Calculated properties

According to PBEsol ΔSCF on r²SCAN+rVV10 geometries, a surface Hf atom (bonded to 6 O, and to N of the adsorbate; 0.9 Å below the adsorbate-free surface's top heavy atom) beside the adsorbed product of the step O-H* + O-Hf(C5H5)(NMe2)2* → (O)2Hf(C5H5)(NMe2)* + HNMe2 (earlier: HfCp(NMe2)3 binds at O-H and loses NMe2 as HNMe2) on OH-terminated m-HfO2(001) (7.6 bridging OH nm⁻²) (adsorbate coverage of 0.95 per nm²) (remark: its lab check passed, but had no case like this; its calibration, in a metal, may not carry over; the product may have lower forms; less sure for a transition metal in a compound) has a core-level Hf 4f7/2 binding energy (from the vacuum level of the adsorbate-free surface, calibrated to one measured line) of 20.95 eV.